Simulation summary

Q: What does r2SCAN shifted to the HSE06 gap give for Na3PaO4 (Cmmm)?
A: The E_onset (direct absorption, α = 1/μm) is 5.61 eV, the theoretical E_onset − E_g is 0.62 eV, the E_onset (direct absorption, α = 10/μm) is 6.25 eV, the absorption coefficient at 589 nm from direct transitions is 0.00 per μm and the photovoltaic efficiency limit of a 0.5 μm film from direct optical transitions is 0.0 %.

Q: What does r2SCAN+rVV10 give for gallium(III) telluride (C2/m)?
A: The mean Ga Bader volume is 17.6 Å3 and the mean Te Bader volume is 40.8 Å3.

Q: What does r2SCAN give for Ba2FeNi2N2 (Cmce)?
A: The electric field gradient V_zz at Ba is -11.0 ×10²¹ V/m², the Ba-site field-gradient asymmetry parameter is 0.95, the Ba quadrupolar coupling constant C_Q (absolute value) is 62.9 MHz, the highest-frequency Ba NQR line is 35.9 MHz, the electric field gradient V_zz at Fe is -11.3 ×10²¹ V/m² and the Fe-site field-gradient asymmetry parameter is 0.30.

Q: What does r2SCAN+rVV10 shifted to the HSE06 gap give for C6H14Cl6N2Pt (R-3m)?
A: The long-wavelength limit of the optical refractive index n_∞ is 1.88, the high-frequency dielectric constant is 3.52, the index of refraction at 589 nm is 1.93, the long-wavelength birefringence is 0.003, the optical anisotropy Δn (589 nm) is 0.002 and the V_d is 20.

Task: estimate the r2SCAN result for SrGa2Al2 (I4/mmm).
Answer: L* value 81, CIELAB red-green coordinate a* 1, CIELAB yellow-blue coordinate b* -2 and C* 2

Task: estimate the r2SCAN result for LaMg8Zn4 (I4/mmm).
Answer: B_0 51 GPa

Task: estimate the r2SCAN result for AcZnPuO6 (P312).
Answer: density of states effective mass for electrons 4.6 m_e, effective density of states in the conduction band at 300 K 2.5e+20 per cm³, separation between the lowest conduction band and the next one of the same spin 0.11 eV, energy of the opposite-spin conduction band minimum above the CBM 0.17 eV, effective mass of a hole (m*_h) 2.6 m_e and hole density-of-states effective mass 4.4 m_e

Task: estimate the r2SCAN result for Hf3Mn2Al (P4/mmm).
Answer: mean Hf Bader volume 15.2 Å3, mean Mn Bader volume 17.5 Å3 and mean Al Bader volume 19.4 Å3